Calculated properties

Within HSE06, a (100) film of Pb4CdTe5 (about 8 Å thick ({322} on the underlying cubic axes), with S for the outermost Te) is found to have a calculated bandgap energy of 0.89 eV. Within r2SCAN, a neutral nitrogen vacancy (site 1 of 3) in GaAlNP (Cm, No. 8) (calculated in a cell of 36 atoms) is found to have an average outward displacement of the defect's nearest neighbors of 0.059 Å and a largest host-atom relaxation distance of 0.386 Å. A neutral Ir-on-Ta antisite in TaIr5 (Cmmm) (36-atom cell) was studied in HSE06, where its near-Fermi-level density of states (DOS, window half-width ≈ 0.4 eV) equals 0.565 states/eV per atom. Within r2SCAN+D3(BJ), a vanadium-for-platinum substitution in 1T-PtS2 (P-3m1, No. 164) (doped with 25% vanadium) (remark: doubtful) is found to have a lattice constant c of 5.089 Å. Neutral antisite gallium on the calcium sublattice in CaCoGa4 (Pmma, No. 51) (calculated in a cell of 24 atoms) was studied in HSE06, where its near-Fermi-level density of states (DOS, window half-width ≈ 0.4 eV) equals 0.281 states/eV per atom. Within r2SCAN, neutral antisite selenium on the phosphorus sublattice in La8P3Se5 (R-3m, No. 166) (calculated in a cell of 32 atoms) is found to have a near-Fermi-level density of states (DOS, window half-width ≈ 0.4 eV) of 0.453 states/eV per atom. Cu2TiF6 (P-31m, No. 162) was studied in PBEsol, where its optical transition energy (median) equals 1.212 eV. Within HISS, a (1 1 0)-oriented surface of AcSCl (F-43m, No. 216) (slab thickness = 22.1 Å) is found to have an ionisation energy of 5.95 eV. Within PET-OMat-S (machine-learned potential), ZrTi2Mn (P4/mmm) is found to have a lowest zone-center optical phonon frequency (negative if imaginary) of 112.8 cm^-1. Ti substituting for Sc (8-fold site) in Sc4AgZnGa2 (R-3m) (1 in 16) was studied in r2SCAN, where its near-Fermi-level density of states (DOS, window half-width ≈ 0.4 eV) equals 0.601 states/eV per atom, its spin polarization P close to the Fermi level equals 0.08 % and its largest local magnetic moment (spin contribution) equals 1.338 Bohr magnetons. The (110) surface of WRh8 (I4/mmm) (11.4 Å film) was studied in PBEsol, where its vacuum work function equals 4.96 eV. A phosphorus-for-germanium substitution (site 4 of 5) in SnGe9 (Cm, No. 8) (1 in every 27 substituted) was studied in MACE-MPA-0 (machine-learned potential), where its substitution energy E_sub equals 0.14 eV.